| crystal | space group | case | method | density of electronic states g(E) within roughly 0.4 eV on either side of the Fermi level [states/eV per atom] |
|---|---|---|---|---|
| orthorhombic LaCuPdSb2 | #67 | Sb-site Bi (BiSb) (4-fold site), 1 in 12 | DFT-HSE06 | 0.299 |
| tetragonal V2RhGa | #139 | Ga-site In (In_Ga), 1 in 8 | HSE12s | 0.427 |
| marcasite-type ruthenium dinitride | - | Ru-site Ni (NiRu), 1 in 8 | DFT-r2SCAN | 0.388 |
| cubic NbW2 | #227 | Nb-site Na (NaNb), 1 in 8 | DFT-r2SCAN | 0.634 |
| trigonal Ta3NbC2N2 | #156 | - | rSCAN | 0.541 |
| hexagonal calcium iridate | #182 | Ir-site vanadium, 1 in 6 | DFT-r2SCAN | 0.414 |
| monoclinic Sn3Ge4Si5 | #8 | neutral Si monovacancy (VSi) (next to 1 Ge and 3 Sn), 24-atom cell | DFT-HSE06 | 0.153 |
| Hf5Si3 | P63/mcm | - | DFT-HSE06 | 0.357 |
| rhombohedral tantalum(IV) sulfide | #166 | S-site Br (BrS) (site 2 of 2), 1 in 16 | HSE06+D3(BJ) | 0.357 |
| monoclinic ScIn2Hf4N7 | #12 | - | DFT-PBEsol | 0.172 |
| ZrGa2-type TiAl2 | - | Ti-site Sb (SbTi), 1 in 12 | HSE12s | 0.362 |
| tetragonal ScHf4In5 | #123 | - | SG4 | 0.716 |
| tetragonal AgCu3Zn4 | #123 | Cu-site Ga (GaCu) (site 3 of 3), 1 in 12 | r²SCAN+D3(BJ)-ATM | 0.244 |
| Nb4GaC2P | P-6m2 | neutral C vacancy, 32-atom cell | HSE12 | 0.275 |
| rhombohedral La8As3Se5 | #166 | Se-site Br (BrSe) (site 1 of 3), 1 in 10 | DFT (LDA) | 0.445 |
| monoclinic Au6AgIn2Sb | #8 | In-site Pb (PbIn) (10-fold site), 1 in 6 | DFT-HSE06 | 0.255 |